Zn at the coincidence interface of Ir(111) with Ti-terminated TiN(111), one solute atom per 1.02 nm², matched at 16:13 surface cells, rotated by 13.9°, TiN strained by 0.8% and 0.8% by PBEsol (remark: the same calculation in r2SCAN missed its lab check; an idealized interface, with no sites tried inside the TiN; the conductor would break within itself first) => Rice-Wang change in work of separation per solute atom, solute on the Ir fracture surface (negative if embrittling) -0.71 eV
Re solute atom at the Σ3 (112) symmetric tilt grain boundary about [1-10] in fcc Cu, areal solute density 1/0.63 nm⁻² by r²SCAN (remark: only its sign was checked against measurements) => free-surface minus interface segregation energy per solute atom (Rice-Wang, negative = embrittling), with the solute at its as-cleaved surface site 0.73 eV, change in work of separation per area, solute retained at the site exposed by cleavage 0.19 J/m²
Si impurity at the bcc-W Σ11(332)[1-10] STGB, areal solute density 1/0.94 nm⁻² by r²SCAN (remark: only its sign was checked against measurements) => free-surface minus interface segregation energy per solute atom (Rice-Wang, negative = embrittling), with the most stable site on either fracture surface -1.01 eV, segregation-induced change in ideal work of fracture per unit area, solute at its most stable site on either fracture surface -0.17 J/m²
Ni substitution for Cu at the (112)[1-10] symmetric tilt GB in CuAl2 (θ phase), areal solute density 1/0.83 nm⁻² by PBEsol (remark: not checked against measurements; the fracture surfaces are metastable) => free-surface minus interface segregation energy per solute atom (Rice-Wang, negative = embrittling), with the most stable site on either fracture surface 0.39 eV
interstitial fluorine at the coincidence boundary between RuAl(110) and the O-terminated (0001) surface of α-quartz SiO2, area per solute 1.26 nm², supercell with 10:6 surface cells, rotation angle 0°, in-plane strains in SiO2 of 1.1% and -1% by RPBE (remark: the same calculation in r2SCAN missed its lab check; an idealized interface, with no sites tried inside the SiO2; the partner has distorted; the host has moments that may be an artifact; the interface was relaxed in a higher electronic state; the conductor would break within itself first; the fracture surfaces are metastable; the bare oxygen-rich face may have a lower form) => Rice-Wang strengthening energy per solute atom (positive = strengthening, negative = embrittling), solute remaining on the RuAl surface -1.09 eV
Nb at the Cu/TaN coincidence phase boundary, (111) plane of Cu against the Ta-terminated (0001) plane of WC-type TaN, area per solute 0.66 nm², supercell with 4:3 surface cells, rotation angle 30°, in-plane strains in TaN of -0.6% and -0.6% by r²SCAN (remark: this method missed its lab check; an idealized interface, with no sites tried inside the TaN; the host has moments that may be an artifact; the conductor would break within itself first) => Rice-Wang change in work of separation per solute atom, solute on the Cu fracture surface (negative if embrittling) 0.71 eV, segregation-induced change in ideal work of fracture per unit area, solute ending up on the Cu fracture surface 0.17 J/m²
Sb at the Σ17 (530)[001] symmetric tilt grain boundary in bcc Mo, one solute atom per 0.87 nm² by r²SCAN (remark: only its sign was checked against measurements) => free-surface minus interface segregation energy per solute atom (Rice-Wang, negative = embrittling), with the solute at its as-cleaved surface site -1.63 eV, change in work of separation per area, solute retained at the site exposed by cleavage -0.30 J/m²
Cu at the coincidence interface of Rh(111) with two sheets of graphene, solute coverage of one atom per 0.81 nm², surface unit cells matched 13:16, relative rotation 13.9°, -1.6% and -1.6% strain on graphene by rev-vdW-DF2 (remark: the same calculation in r2SCAN missed its lab check; an idealized interface, with no sites tried inside the graphene) => Rice-Wang change in work of separation per solute atom, solute on the Rh fracture surface (negative if embrittling) 0.00 eV